Within MACE-MPA-0 (machine-learned potential), Ti$_2$Mo (#63) is found to have a ΔE$_f$ of -0.07 eV atom⁻¹. Within SCAN+rVV10, Rh7Co (Fm-3m) (remark: not the ground state) is found to have a ΔE$_f$ of 0.01 eV atom⁻¹. CaLiScIn (#216) was studied in optB88-vdW, where its ΔE$_f$ equals -0.25 eV atom⁻¹. Pb$_2$Ge$_3$ (#160) was studied in r2SCAN-L (remark: doubtful: it includes the strain energy of another functional's geometry), where its ΔE$_f$ equals 0.22 eV atom⁻¹.